First-principles data

Q: What does DFT (r2SCAN) give for the La-Co-Pt-In compound La₆CoPtIn₂ (P1̄, #2)?
A: The 5d-projected electron count per Pt site in the occupied bands is 8.8, the band center ε_5d − EF of occupied Pt states is -4.21 eV, the 5s-projected electron count per In site in the occupied bands is 1.3, the band center ε_5s − EF of occupied In states is -4.99 eV, the 5p-projected electron count per In site in the occupied bands is 2.4 and the band center ε_5p − EF of occupied In states is -0.91 eV.

Task: estimate the r²SCAN+rVV10 result for InSnBi2 (P4/mmm).
Answer: average partial charge on indium by Bader partitioning 0.22 e, average partial charge on tin by Bader partitioning 0.08 e and average partial charge on bismuth by Bader partitioning -0.15 e